Calculated properties

r2SCAN+rVV10 on rescaled r2SCAN geometries run on orthorhombic titanium disilicide [Cmcm, orthorhombic], C interstitial, another low-lying configuration, carbon surrounded by 3 silicon and 2 titanium atoms, 1.77 Å from the nearest titanium position in the pristine host (remark: not checked against measurements) finished: energy relative to the most stable r2SCAN site (C with 3 Si and 2 Ti neighbors) excluding zero-point energy = 0.15 eV
binary-encounter-Bethe (BEB) theory on Hartree-Fock orbitals with an ωB97M-V threshold run on gaseous InHMeCl, name: chlorohydrido(methyl)indium (remark: this method missed its lab check) finished: maximum total ionisation cross section by electron impact = 10.5 Å²
optB86b-vdW on r2SCAN geometries run on trigonal Al3Ni2 [P-3m1, trigonal], Li substituting for Al, lowest-energy inequivalent site, rich limits bounded by the elemental phases or spontaneous vacancy formation, competing compounds not considered (remark: not checked against measurements) finished: heat of solution of bulk lithium at the Ni-rich limit = 0.26 eV, heat of solution of bulk lithium at the Al-rich limit = 1.29 eV
PBEsol on r2SCAN geometries run on cubic AlIr [Pm-3m, cubic], vacancy-mediated Li diffusion, replacing aluminum, with an aluminum-site vacancy as its partner (remark: not checked against measurements; an upper bound; activation energies built on it missed their lab check) finished: barrier to long-range 3D migration = 2.57 eV, maximum saddle-point energy of the dopant-moving jumps, with the lowest dopant–vacancy pair as zero = 2.17 eV
transition-state theory on r2SCAN+rVV10 run on non-crystalline GeSe2, one Kr atom, diffusion bottleneck in a single cell, its center 2 Å from the closest atom of the guest-free glass, closest contact d(Kr–Se) = 3.25 Å (remark: not checked against measurements; a learned potential made the glass; one of the path's saddles is unconfirmed, so the barrier may be too low; uncertain by an order of magnitude or more; a real film may be far more permeable) finished: decimal logarithm of the permeability P (mol m⁻¹ s⁻¹ Pa⁻¹) of that simulation cell in the dilute-gas limit at 25 °C = -29.9, decimal logarithm of the permeability P (mol m⁻¹ s⁻¹ Pa⁻¹) of that simulation cell in the dilute-gas limit at 200 °C = -24.0, decimal logarithm of the permeability P (mol m⁻¹ s⁻¹ Pa⁻¹) of that simulation cell in the dilute-gas limit at 400 °C = -21.0
HSE06 on r2SCAN+rVV10 geometries run on wurtzite AlN with Zn on 25% of the cation sites and Mo on 8.33% of the cation sites, stress-free, one quasi-random Al32Zn12Mo4N48 cell, uniform polarization reversal through the layered hexagonal structure (remark: not checked against measurements; an electronic state is unsure; a structure has almost no gap, so the k-mesh may be too coarse; a structure wasn't relaxed in its final electronic state) finished: ferroelectric switching barrier = 208.4 meV per formula unit
r2SCAN on HSE06 geometries run on α-alumina [R-3c, rhombohedral], pair made of C substituting for O and Si substituting for Al, charge state +2, total spin 1/2, approximate point group C1 finished: integrated spin density summed over all Al sites = 0.09 electrons, integrated spin density summed over all C sites = 0.69 electrons, integrated spin density summed over all O sites = 0.23 electrons, integrated spin density summed over all Si sites = 0.00 electrons
r2SCAN run on interstitial B at the coincidence interface of Si-terminated NiSi2(111) with O-terminated α-quartz SiO2(0001), one solute per 0.88 nm² of interface, lattice-matched at 7:4 surface cells with a 19.1° twist, mismatch strain of 2.4% and 2.4% taken up by SiO2 (remark: not checked against measurements; an idealized interface, with no sites tried inside the SiO2; the partner has distorted; may depend strongly on the coverage; the conductor would break within itself first; the bare oxygen-rich face may have a lower form) finished: surface segregation energy of an interstitial solute from bulk NiSi2 onto the NiSi2 fracture surface (< 0 when bound) = -3.78 eV
r2SCAN+rVV10 run on short-circuited TiN(111)/Al0.67Sc0.33N(0001)/TiN(111) capacitor with a wurtzite film and Ti-terminated electrodes, 8 cation planes thick, ordered alloy with zigzag chains of the rarer cation, rock-salt TiN strained to fit the film, single domain, with Mg in place of all the outermost cations at its top interface, polarized toward the top interface, planes counted from the interface that the polarization points away from (remark: not checked against measurements; the electrode is strained by up to 5.6%; an interface reacted) finished: local cation–anion polar displacement normal to the interface at cation plane 1 = 0.62 Å, local cation–anion polar displacement normal to the interface at cation plane 2 = 0.51 Å, local cation–anion polar displacement normal to the interface at cation plane 3 = 0.52 Å, local cation–anion polar displacement normal to the interface at cation plane 4 = 0.53 Å, local cation–anion polar displacement normal to the interface at cation plane 5 = 0.52 Å, local cation–anion polar displacement normal to the interface at cation plane 6 = 0.51 Å
r2SCAN+rVV10 run on shorted capacitor of tetragonal (P4mm) BaTiO3 (001) on SrO-ended SrRuO3(001) and under TiN(001), 17 cation planes thick, ending in TiO2, cubic perovskite SrRuO3 and rock-salt TiN strained to fit the film, abrupt single-domain model, polarized away from the top interface, reached by spontaneous reversal from the opposite polarity, at the interface that the polarization points toward (remark: not checked against measurements; the top electrode is strained by up to 6.1%) finished: surface density of contacts between the film's Ti and the electrode's O = 6.4 per nm², shortest distance from a film titanium atom to an electrode oxygen atom = 1.81 Å, mean contact distance d(Ti_film–O_electrode) = 1.81 Å, surface density of contacts between the film's O and the electrode's Sr = 25.4 per nm², shortest distance from a film oxygen atom to an electrode strontium atom = 2.85 Å, mean contact distance d(O_film–Sr_electrode) = 2.85 Å
HSE06 ΔSCF on r2SCAN geometries run on a-In–Ga–Zn–O with cation ratio In:Ga:Zn = 3:1:1, O atom (neighbours Ga at 1.91 Å (which has 5 O), In at 2.07 Å (5 O), In at 2.15 Å (6 O)), quenched, defect-free, sample ID 5 (remark: not checked against measurements; a learned potential made the glass) finished: ΔBE(O 1s) relative to the O mean in the defect-free film = -0.30 eV
DD-PBE0 on HSE06 geometries run on zinc blende boron nitride, pair made of S substituting for N and a missing B atom, spin-1/2 defect with charge -1 in a roughly C_3v configuration finished: integrated spin density summed over all B sites = 0.06 electrons, integrated spin density summed over all N sites = 0.61 electrons, integrated spin density summed over all S sites = 0.32 electrons
PBEsol on HSE06 geometries run on monoclinic zirconia, pair made of Ta substituting for Zr and a missing O atom, charge 0, spin 1/2, on the O site with 4 Zr at a mean 2.21 Å, about C1 symmetry, nucleus: Zr with 7 O at 2.05 to 2.27 Å, 3.42 Å from the atom with the most spin (remark: hardly checked against measurements for such a metal; the isotropic part lacks core polarization) finished: ⁹¹Zr anisotropic hyperfine coupling constant b (A∥ = a + 2b) = 0.58 MHz
r2SCAN on r2SCAN+rVV10 geometries run on hydroxylated anatase TiO2(001), with 4.7 terminal OH per nm², Cl atom (bonded to Si, and to Ti of the surface; one of 2 alike) of intact adsorbed SiHCl3, coverage 0.78 per nm² (remark: the real surface's full reconstruction is left out) finished: ground-state partial charge on Cl from Bader analysis = -0.70 e, final-state Bader charge of Cl, including the core-hole charge = 0.01 e, screening electrons gained by the adsorbate with the core hole (Bader count, which overstates charge transfer) = 0.21
DD-PBE0 on HSE06 geometries run on A-type lanthanum oxide, Cr substituting for La, charge +1, spin 1, about C3v symmetry, nucleus: Cr with 4 O at 1.77 to 1.82 Å, part of the defect and with the most spin (remark: not checked against measurements) finished: eQV_zz/h at the ⁵³Cr nucleus = -0.34 MHz
optB88-vdW//rev-vdW-DF2 run on reaction Ru(C6H6)(tmm)* → Ru(C6H6)* + tmm* on Ru(0001) precovered with 3.1 tmm per nm², 1.59 nm² cell, tmm: trimethylenemethane (remark: the same calculation in rev-vdW-DF2 missed its lab check on clean surfaces' barriers; only an estimate, as no saddle converged) finished: activation energy (E_a) relative to the adsorbed reactant state = 6.61 eV, transition-state level on the energy profile, with the gas-phase reactant as zero = 5.89 eV
r2SCAN+rVV10 run on amorphous HfAl2O5, reaction Al-O + H2 → Al-H + H-O of one molecule with one Al-O bond, lowest found in a search over such bonds (remark: barely checked against measurements; a learned potential made the glass; probably about 0.2 eV too low, to judge by coupled cluster on molecules; the search is unsure in glasses with a metal; includes a lasting rearrangement of the glass) finished: energy of the transition state with respect to the separated reactants (free molecule and glass) = 0.72 eV
ωB97M-V//ωB97X-D3(BJ) run on product complex of the gas-phase protolysis Ru(Me-amd)2(CO)2 + HCOOH → Ru(Me-amd)(HCOO)(CO)2 + HMe-amd, singlet; HMe-amd: N,N'-dimethylacetamidine, Me-amd: N,N'-dimethylacetamidinate (remark: not checked against measurements) finished: 298 K enthalpy referenced to the isolated reactants = -109.7 kJ mol⁻¹
r2SCAN run on cubic yttrium oxide, Sb substituting for Y, Y site with 6 O ligands, mean bond length 2.28 Å, net spin moment 0 μB when the charge is -2 and 1 μB when it is -3 (remark: it has rearranged away from the named sites; one charge is never the lowest (negative U); one vibration describes it poorly; one charge would lose its carrier to a band; such barriers missed their lab check, and real ones can be far lower) finished: E_b,n (classical, CC diagram, q = -2 before capture) = 0.58 eV
r2SCAN run on a-In–Ga–Zn–O with cation ratio In:Ga:Zn = 1:4:1, O atom (bonded to 1 In and 2 Ga; 3.23 Å from the defect) at an O vacancy (charge +2; the missing O was bonded to 2 Ga and 1 Zn; nearest metals Ga at 2.2 Å, Zn at 2.5 Å, Ga at 2.9 Å, Ga at 3.0 Å and Ga at 3.2 Å) (remark: not checked against measurements; a learned potential made the glass; includes a lasting rearrangement of the glass; without the cell's charged background, about 0.2 eV higher per unit of positive charge; with the core hole its sign may differ) finished: initial-state contribution to the O 1s binding energy shift from the average over O atoms in the defect-free film = -0.56 eV, initial-state O 1s core-level binding energy shift relative to the same atom in the defect-free structure = -0.28 eV
PW6B95-D3(BJ)//ωB97X-D3(BJ) run on gas-phase reaction MoH2Cp2 + Si(OH)(CH3)(OSiH3)2 → MoH(OSi(CH3)(OSiH3)2)Cp2 + H2, second reactant: a molecular model of a silanol beside a methyl; surface modeled: a low-k organosilicate (remark: not checked against measurements) finished: enthalpy of reaction at 298 K = -17.3 kJ mol⁻¹
binary-encounter-Bethe (BEB) theory on G0W0 levels//ωB97X-D3(BJ) run on gaseous B(SiH3), name: (silyl)boron (remark: not checked against measurements; a structure keeps a stray imaginary mode) finished: electron-impact total ionization cross section (TICS) at 70 eV = 7.18 Å², electron-impact total ionization cross section (TICS) at 100 eV = 6.59 Å², electron-impact total ionization cross section (TICS) at 200 eV = 4.80 Å², electron-impact total ionization cross section (TICS) at 500 eV = 2.64 Å², electron-impact total ionization cross section (TICS) at 1000 eV = 1.56 Å²
TASK run on interstitial O near the interface of orthorhombic Hf0.5Zr0.5O2(100) on amorphous SiO2, 3.0 Å into the orthorhombic Hf0.5Zr0.5O2 from interface 2, bonded to 1 Hf + 2 Zr at charge +1, bonded to 1 Hf + 2 Zr at charge -2 (remark: one site in one model; includes a wider rearrangement of the stack; the defect moves or rebonds away from this site; its depth differs with its charge; the same calculation in HSE06 missed its lab check) finished: U_eff (q = 0) = 0.93 eV
G0W0@ωB97X-D3(BJ)//ωB97X-D3(BJ) run on gaseous GeH(OMe)3, name: trimethoxygermane finished: E_B of occupied level 7 (numbered from the HOMO, degenerate levels grouped) = 15.2 eV, E_B of occupied level 8 (numbered from the HOMO, degenerate levels grouped) = 15.4 eV, E_B of occupied level 9 (numbered from the HOMO, degenerate levels grouped) = 15.7 eV, E_B of occupied level 10 (numbered from the HOMO, degenerate levels grouped) = 16.1 eV, E_B of occupied level 11 (numbered from the HOMO, degenerate levels grouped) = 16.3 eV, E_B of occupied level 12 (numbered from the HOMO, degenerate levels grouped) = 18.6 eV